r2SCAN+rVV10//rev-vdW-DF2 gives CH(ad) + O(ad) → C(ad) + OH(ad) on (100)-oriented Rh (remark: the same calculation in rev-vdW-DF2 missed its lab check) an E_TS − E_IS, with the reactants adsorbed separately as the initial state of 1.89 eV.
rev-vdW-DF2 predicts that the reaction Ir(EtCp)(chd)* + O* → Ir(EtCp)* + cyclo[CH(O)CHCH2CH2CHCH]* on Ir(100) (chd: 1,3-cyclohexadiene) (remark: this method missed its lab check; an adsorbed state has a lower form, perhaps behind a barrier; the path may rise further; only an estimate, as no saddle converged) has an E_TS − E_IS, with the reactants adsorbed separately as the initial state of 1.53 eV.